DFT results

Compound	Symmetry	System	Theory	Work function Φ [eV]
Ba2Sr3InAl5	P-6m2, No. 187	(10-11) surface, outermost layer BaAl, subsurface 2 Sr	r2SCAN	2.33
Ba2Sc2Bi2S	I4/mmm, No. 139	(0 0 1) surface, outermost layer Ba, subsurface Bi	r²SCAN+rVV10	1.97